First-principles data

[rev-vdW-DF2] acac ligand detachment from Ru(acac)3* to give Ru(acac)2* + acac* on Ru(10-15) with B preadsorbed at 10.6 × 10¹⁴ atoms/cm², 1.69 nm² cell, acac: acetylacetonate (remark: this method missed its lab check on clean surfaces' barriers; the surface itself rearranges; the program warned about an electronic state; the search may have missed a lower arrangement of the layer; DFT didn't follow the whole path): E_a from the adsorbed reactant = 0.70 eV
[optB88-vdW//rev-vdW-DF2] on-surface decomposition of Mo(N(CH3)2)4* to Mo(N(CH3)2)3* and N(CH3)2* on Mo(110) with an Zn coverage of 14.3 per nm², 1.75 nm² cell (remark: the same calculation in rev-vdW-DF2 missed its lab check on clean surfaces' barriers; DFT didn't follow the whole path): E_a from the adsorbed reactant = 0.89 eV, TS energy vs. gas-phase reactant = -0.25 eV
[r2SCAN+rVV10//rev-vdW-DF2] reaction Co(tmeda)Cl2* → Co(tmeda)Cl* + Cl* on Si-terminated CoSi2(111) precovered with 6.1 Co per nm², 1.49 nm² cell, tmeda: tetramethylethylenediamine (remark: the same calculation in rev-vdW-DF2 missed its lab check on clean surfaces' barriers; an adsorbed state may be short-lived; the saddle has no imaginary mode on a rigid slab; the top lies below the separated reactants or products): E_a from the adsorbed reactant = -0.01 eV
[optB88-vdW//rev-vdW-DF2] the reaction SiHI2* → SiI2* + H* on Si-terminated Mo3Si(110) precovered with 5.9 O per nm², 1.35 nm² cell (remark: the same calculation in rev-vdW-DF2 missed its lab check on clean surfaces' barriers; the layer rearranges into a higher form than its reference, and a lower one may exist): E_a from the adsorbed reactant = 1.03 eV
[rev-vdW-DF2] WOCl4(a) → WOCl3(a) + Cl(a) on Si-terminated t-WSi2(112) predosed to a coverage of 5.6 I atoms/nm², 1.24 nm² cell (remark: this method missed its lab check on clean surfaces' barriers; the surface itself rearranges; the layer rearranges into a higher form than its reference, and a lower one may exist; the layer has a lower arrangement that the search missed; the barrier may be too high, as the path starts above the reactants' lowest state; the saddle has no imaginary mode on a rigid slab; may include a further rebuilding of the surface): E_a from the adsorbed reactant = 0.82 eV
[rev-vdW-DF2] the reaction Al(N(CH3)2)2(acac)* → Al(N(CH3)2)(acac)* + N(CH3)2* on Al-terminated NiAl(100), acac: acetylacetonate (remark: this method missed its lab check): E_a from the adsorbed reactant = 0.58 eV, TS energy vs. gas-phase reactant = -3.53 eV
[optB88-vdW//rev-vdW-DF2] reaction Cu(Me-amd)* → Cu(CH3NC(CH3)NCH2)* + H* on Al-terminated θ-CuAl2(001) precovered with 16.4 H per nm², 1.46 nm² cell, Me-amd: N,N'-dimethylacetamidinate (remark: the same calculation in rev-vdW-DF2 missed its lab check on clean surfaces' barriers; the surface itself rearranges; the layer rearranges into a higher form than its reference, and a lower one may exist; an adsorbed state may be short-lived; it may split as it lands; the barrier may be too high, as the path starts above the reactants' lowest state; the search may have missed a lower arrangement of the layer; may include a further rebuilding of the surface): E_a from the adsorbed reactant = 1.26 eV
[r2SCAN+rVV10//rev-vdW-DF2] reaction Rh(C2H4)2(acac)* → Rh(CH3C(O)CHC(CH2)O)(C2H4)2* + H* on Rh(111) precovered with 6.4 CH3 per nm², 1.57 nm² cell, acac: acetylacetonate (remark: the same calculation in rev-vdW-DF2 missed its lab check on clean surfaces' barriers; the barrier may be too high, as the path starts above the reactants' lowest state; the slab's lower magnetic state isn't used): E_a from the adsorbed reactant = 0.71 eV
[RPBE//rev-vdW-DF2] CHCHCHCHC* dissociation to CHCHC* and C2H2* on the Si termination of ZrSi2(021) (c < a < b setting): E_a from the adsorbed reactant = 1.00 eV
[r2SCAN+rVV10//rev-vdW-DF2] MoO2Br2* dissociation to MoOBr2* + O* on the (112) face of Si-terminated tetragonal MoSi2 carrying 4.0 N(CH3)2 per nm², 1.24 nm² cell (remark: the same calculation in rev-vdW-DF2 missed its lab check on clean surfaces' barriers; the surface itself rearranges): E_a from the adsorbed reactant = 0.30 eV, ΔE_TS relative to the clean surface (gas-phase reference for both) = 0.43 eV
[rev-vdW-DF2] CH3CO* → CH3C* + O* on Ir(100) (remark: this method missed its lab check): E_a from the adsorbed reactant = 0.56 eV
[optB88-vdW//rev-vdW-DF2] reaction Hf(CH3OH)(MeCp)2N* → Hf(MeCp)2N* + CH3OH* on Hf/N-terminated HfN(100) (remark: the same calculation in rev-vdW-DF2 missed its lab check): E_a from the adsorbed reactant = 0.07 eV
[RPBE//rev-vdW-DF2] reaction dmap* → CH3N(CH3)CH2C(CH3)O* + H* on Ni-terminated δ-Ni2Si(100) (axes b < a < c) precovered with 15.3 Si per nm², 1.05 nm² cell, dmap: 1-dimethylamino-2-propoxide (remark: a structure isn't fully relaxed): E_a from the adsorbed reactant = 2.04 eV, ΔE_TS relative to the clean surface (gas-phase reference for both) = 0.78 eV
[optB88-vdW//rev-vdW-DF2] CH2CCHC(ads) → CHCCHC(ads) + H(ads) on HfSi(210) (Si termination, b < c < a setting) (remark: the same calculation in rev-vdW-DF2 missed its lab check): E_a from the adsorbed reactant = 1.42 eV
[r2SCAN+rVV10//rev-vdW-DF2] surface reaction Ni(CH2CHCH2)(CH2CHCH)(a) → Ni(CH2CHCH2)(a) + CH2CHCH(a) on NiSi(010) terminated by both Ni and Si atoms (cell with b < a < c) (remark: the same calculation in rev-vdW-DF2 missed its lab check): E_a from the adsorbed reactant = 0.67 eV
[RPBE//rev-vdW-DF2] MoOBr2* → MoOBr* + Br* on the Si-terminated Mo5Si3(110) surface: E_a from the adsorbed reactant = 0.74 eV